Simulation summary

DFT-LDA run on trigonal NbV₂S₆ (space group No. 162) (remark: doubtful: it includes the strain energy of another functional's geometry) finished: heat of formation = -1.05 eV atom⁻¹
rev-vdW-DF2 run on Be6SeS5 (space group P31m) finished: heat of formation = -1.03 eV atom⁻¹
MACE-MPA-0 (machine-learned potential) run on tetragonal ScMnFeB₂ (space group No. 119) finished: heat of formation = -0.51 eV atom⁻¹
r2SCAN+D3(BJ) run on VPt3S4Se4 (space group Pm) finished: heat of formation = -0.57 eV atom⁻¹
DFT (PBEsol) run on orthorhombic Ce₂Mn₃FeGe₄ (space group No. 21) finished: heat of formation = -0.45 eV atom⁻¹
SG4 run on Pt8TeSe7 (space group R3m) (remark: doubtful: it includes the strain energy of another functional's geometry) finished: heat of formation = -0.28 eV atom⁻¹
r2SCAN+D4 run on orthorhombic Cu₂SiS₃ (space group No. 44) finished: heat of formation = -0.60 eV atom⁻¹
PET-OMAD-S (machine-learned potential) run on Pd6TeS5 (space group R32) finished: heat of formation = -0.25 eV atom⁻¹
PET-OMAD-S+D3(BJ) (machine-learned potential) run on InAlSe3 (space group Cmc21) finished: heat of formation = -0.61 eV atom⁻¹
r2SCAN+SOC run on orthorhombic Hf₂TaAg (space group No. 40) (remark: doubtful: it includes the strain energy of another functional's geometry) finished: heat of formation = 0.13 eV atom⁻¹
r2SCAN meta-GGA run on monoclinic Ti₃GaC (space group No. 12) finished: heat of formation = -0.71 eV atom⁻¹
DFT (PBEsol) run on orthorhombic Ti₄Fe₂As₃ (space group No. 38) finished: heat of formation = -0.80 eV atom⁻¹
BLYP run on In2Te3 (space group R-3c) (remark: doubtful: it includes the strain energy of another functional's geometry) finished: heat of formation = -0.17 eV atom⁻¹ [experimental value: In2Te3 (F-43m): formation enthalpy -47 kcal/mol (298 K)]
PET-MAD-S 1.6 (machine-learned potential) run on monoclinic ScZr₂Au₆ (space group No. 12) finished: heat of formation = -0.66 eV atom⁻¹
DFT (PBEsol) run on orthorhombic ordered HfVSi₀.₇₅Ge₀.₂₅ (space group No. 38) (remark: doubtful: it relaxed to a cell whose proportions differ from the given one's by over 8%) finished: heat of formation = -0.74 eV atom⁻¹
r2SCAN meta-GGA run on trigonal Hf₆NO (space group No. 163) finished: heat of formation = -1.25 eV atom⁻¹
optB88-vdW run on monoclinic ordered W₀.₇₅Mo₀.₂₅Ge₀.₅Si₁.₅ (space group No. 12) (remark: doubtful: it includes the strain energy of another functional's geometry) finished: heat of formation = -0.11 eV atom⁻¹
HSE06 hybrid DFT run on monoclinic ordered GeSe₀.₅Te₀.₅ (space group No. 11), 2D sheet, 1L (remark: doubtful: it includes the strain energy of another functional's geometry) finished: heat of formation = -0.07 eV atom⁻¹
rev-vdW-DF2 run on tetragonal HfTi₂Ga₂ (space group No. 127) (remark: doubtful: it includes the strain energy of another functional's geometry) finished: heat of formation = -0.43 eV atom⁻¹
DFT-LDA run on orthorhombic Ag₃SiTe₄ (space group No. 31) (remark: doubtful: it includes the strain energy of another functional's geometry) finished: heat of formation = 0.10 eV atom⁻¹
r2SCAN meta-GGA run on tetragonal ordered Ni₄PdAl₂.₅Ga₀.₅ (space group No. 139) finished: heat of formation = -0.55 eV atom⁻¹
DFT (PBEsol) run on trigonal Ti₉Zn₃C₂N (space group No. 164) finished: heat of formation = -0.70 eV atom⁻¹
HSE06 hybrid DFT run on orthorhombic TaRhCu₂Ni₂ (space group No. 44) finished: heat of formation = -0.14 eV atom⁻¹
HSE06 hybrid DFT run on tetragonal BaAu₂GaSi (space group No. 129) (remark: doubtful: it includes the strain energy of another functional's geometry) finished: heat of formation = -0.51 eV atom⁻¹
DFT (PBEsol) run on tetragonal MgTiCuIn (space group No. 99) finished: heat of formation = -0.12 eV atom⁻¹
DFT (PBEsol) run on orthorhombic Au₃Ag₂BiIn₂ (space group No. 69) finished: heat of formation = -0.04 eV atom⁻¹
vdW-DF2 run on monoclinic CuBi₃O₆ (space group No. 10) (remark: doubtful: it includes the strain energy of another functional's geometry) finished: heat of formation = -1.04 eV atom⁻¹
SevenNet-0 (machine-learned potential) run on Pt4CuGa (space group C2/m) finished: heat of formation = -0.30 eV atom⁻¹
HSE06 hybrid DFT run on tetragonal CuCdHgAlS₄ (space group No. 82) finished: heat of formation = -0.72 eV atom⁻¹
HSE06+D3(BJ) run on NbSn2S4Se2 (space group C2/m), sheet, 1 layer (remark: doubtful: it includes the strain energy of another functional's geometry) finished: heat of formation = -0.53 eV atom⁻¹
MACE-MPA-0 (machine-learned potential) run on Pb8Sn2Se3S3Te4 (space group Amm2) finished: heat of formation = -0.44 eV atom⁻¹
MACE-MPA-0 (machine-learned potential) run on rhombohedral cesium dibromoiodide (CsIBr₂) (space group No. 166) finished: heat of formation = -1.18 eV atom⁻¹